Calculated properties

| Formula | Space group | Theory | Result |
|---|---|---|---|
| HfZrTiNi3PdAs4 | Pm, #6 | r²SCAN | d_NN(Ni–As) 2.34 Å; d_NN(Pd–As) 2.51 Å; d_NN(Ti–As) 2.51 Å; d_NN(Hf–As) 2.72 Å; d_NN(Zr–As) 2.76 Å |
| Pu2O2Cl5 | Cmmm, #65 | r2SCAN+U | d_NN(Pu–O) 2.05 Å; d_NN(Pu–Cl) 2.71 Å |
| Sr3Ag3Au8 | Immm, #71 | r²SCAN | first-neighbor distance r(Au–Au) 2.72 Å; d_NN(Ag–Au) 2.75 Å; d_NN(Sr–Au) 3.24 Å |
| La4CSe2S | P2/m, #10 | r2SCAN+rVV10 | d_NN(La–C) 2.73 Å; d_NN(La–S) 2.91 Å; d_NN(La–Se) 3.01 Å |
| Ba2GeAsP | P21/m | r2SCAN+rVV10 | d_NN(Ge–As) 2.42 Å; d_NN(Ge–P) 2.47 Å; d_NN(Ba–P) 3.20 Å; d_NN(Ba–Ge) 3.31 Å |
| Mg2IrIn | P4/mmm | r²SCAN | d_NN(Mg–Ir) 2.67 Å; d_NN(Mg–In) 3.13 Å |
| CaPbCu2F8 | I-4, #82 | r2SCAN+U | d_NN(Cu–F) 1.89 Å; d_NN(Ca–F) 2.31 Å; d_NN(Pb–F) 2.47 Å |
| Hg2I3Cl | Pmm2 | r2SCAN+rVV10 | d_NN(Hg–Cl) 2.57 Å; d_NN(Hg–I) 2.79 Å |
| YMoN3 | Pmc21 | r²SCAN | d_NN(Mo–N) 1.78 Å; d_NN(Y–N) 2.31 Å |
| Li2Mg3NpS6 | C2/m, #12 | r²SCAN | d_NN(Mg–S) 2.61 Å; d_NN(Li–S) 2.67 Å; d_NN(Np–S) 2.67 Å |
| C7H10I2N2OSe | P-1, #2 | r2SCAN+rVV10 | d_NN(H–I) 2.55 Å; first-neighbor distance r(I–I) 2.94 Å |
| BaAl2P2 | P21/m, #11 | r²SCAN | d_NN(Al–P) 2.40 Å; d_NN(Ba–P) 3.15 Å |